PET-OMat-S+D3(BJ) (machine-learned potential) run on MgCu₂SiTe₄ [I-42m] finished: ΔEf = -0.20 eV per atom
BEEF-vdW run on TlAgSe [P4/nmm] finished: ΔEf = -0.27 eV per atom; vs measured: TlAgSe (phase not stated): formation enthalpy -74.3 kJ/mol (298 K, EMF)
DFT-LDA run on Hf₃InO [Cmcm] (remark: doubtful: it includes the strain energy of another functional's geometry) finished: ΔEf = -1.30 eV per atom
r2SCAN meta-GGA run on Mn₄AgC₂As [P-6m2] finished: ΔEf = -0.04 eV per atom
HSE06 hybrid DFT run on MgZnSi [P6₃/mmc] finished: ΔEf = 0.02 eV per atom
DFT (PBEsol) run on SnPb₃ [Pmmn] finished: ΔEf = 0.25 eV per atom
HSE06 hybrid DFT run on SnReF₆ [R-3] (remark: doubtful: it includes the strain energy of another functional's geometry) finished: ΔEf = -2.22 eV per atom
DFT-LDA run on Ca₂Li₂STeF₂ [P4mm] finished: ΔEf = -2.52 eV per atom
PET-MAD-S 1.6+D3(BJ) (machine-learned potential) run on SrLiTeF [P4/nmm] finished: ΔEf = -2.63 eV per atom
PET-OMat-S (machine-learned potential) run on HfVNi₄ [Pmmn] finished: ΔEf = -0.32 eV per atom
MACE-MPA-0 (machine-learned potential) run on CsKNa₂Te₂ [I-4m2] finished: ΔEf = -1.02 eV per atom
DFT-LDA run on Ge₂Al₂S₅ [P-3m1] (remark: doubtful: it includes the strain energy of another functional's geometry) finished: ΔEf = -0.78 eV per atom
OFR2 run on TaPd₇ [Fm-3m] finished: ΔEf = -0.26 eV per atom
r2SCAN meta-GGA run on Ca₂Y₃TiO₈ [Cm] finished: ΔEf = -3.54 eV per atom
HSE06 hybrid DFT run on RbAuF₆ [R-3] finished: ΔEf = -1.51 eV per atom
HSE06 hybrid DFT run on CaY2ZrO6 [R3] finished: ΔEf = -3.60 eV per atom
r2SCAN+rVV10 run on ZnGeO3 [R32] finished: ΔEf = -1.77 eV per atom
rev-vdW-DF2 run on Mo3SSe3Te2 [Cm] finished: ΔEf = -0.44 eV per atom
r2SCAN+D3(BJ) run on La6GeSb2 [Amm2] finished: ΔEf = -0.95 eV per atom
rVV10 run on C10H12N2O8Te2 [P-1] finished: ΔEf = -0.31 eV per atom
r2SCAN meta-GGA run on NbWSe₄ [Pm] (remark: doubtful: it includes the strain energy of another functional's geometry) finished: ΔEf = -0.79 eV per atom
WC run on Ba₂Y₂Ge₂O [I4/mmm] (remark: doubtful: it includes the strain energy of another functional's geometry) finished: ΔEf = -1.44 eV per atom
r2SCAN+rVV10 run on Zr₂MoTe₆ [C2/m] (remark: doubtful: it includes the strain energy of another functional's geometry) finished: ΔEf = -0.68 eV per atom
SevenNet-l3i5 (machine-learned potential) run on ordered Ba₀.₂₅Ca₀.₇₅O [Pm-3m] finished: ΔEf = -2.66 eV per atom
r2SCAN meta-GGA run on Hf₅Cd₃ [P4/mmm] finished: ΔEf = -0.07 eV per atom
PET-MAD-S 1.6+D3(BJ) (machine-learned potential) run on Cu₂CdGeS₂Te₂ [Fmm2] finished: ΔEf = -0.35 eV per atom
DFT-LDA run on WIr8 [I4/mmm] (remark: doubtful: it includes the strain energy of another functional's geometry) finished: ΔEf = -0.16 eV per atom
AM05 run on Ni5BiIn9 [P31m] (remark: doubtful: it includes the strain energy of another functional's geometry) finished: ΔEf = 0.07 eV per atom
PET-OMat-S (machine-learned potential) run on Pb₇SSe₄Te₂ [R-3m] finished: ΔEf = -0.51 eV per atom
rMS-RPBEl run on GdCuIn [P-62m] (remark: doubtful: it includes the strain energy of another functional's geometry) finished: ΔEf = -0.43 eV per atom
PET-OMat-S (machine-learned potential) run on La₂PdGa₃ [Fmmm] finished: ΔEf = -0.75 eV per atom
PET-OMat-S+D3(BJ) (machine-learned potential) run on Mg₃S₂Se [P-4m2] finished: ΔEf = -1.40 eV per atom